DFT results

tetragonal SnAlCe in I41md, no. 109 (-1.6% biaxial strain in the (001) plane) was studied in DFT (PBEsol), where its lattice constant a equals 4.283 Å, its lattice constant c equals 15.96 Å, its density equals 6.483 g/cm³, its mean distance to the nearest neighbour equals 2.803 Å, its shortest distance from Ce to its first shell of neighbours equals 3.289 Å and its longest distance from Ce to its first shell of neighbours equals 3.452 Å.